{"compound": "Cs2WClBr5", "space_group": "I4mm", "system": "Rb substituting for Cs, 1 in 8", "method": "HISS", "remark": "doubtful: it relaxed to a cell whose proportions differ from the given one's by over 8%", "average DOS within approximately ±0.4 eV of the Fermi level [states/eV per atom]": 0.008}
{"compound": "RhAl₂", "space_group": "P6̄2m", "system": "rhodium-site palladium (Pd_{Rh}) (site 1 of 2), 16.7% Pd doping", "method": "HISS", "average DOS within approximately ±0.4 eV of the Fermi level [states/eV per atom]": 0.206}
{"compound": "Ba₂Au₃InGa₄", "space_group": "P4̄m2", "system": "neutral missing barium atom (V_{Ba}), 30-atom supercell", "method": "r2SCAN+SOC", "average DOS within approximately ±0.4 eV of the Fermi level [states/eV per atom]": 0.482}
{"compound": "Ti₂Cr₂AlGa₁₁", "space_group": "Fmm2", "method": "r²SCAN", "average DOS within approximately ±0.4 eV of the Fermi level [states/eV per atom]": 0.315, "spin polarisation in the vicinity of the Fermi level [%]": -15.73, "largest local spin magnetic moment μ_spin [μ_B]": 2.877}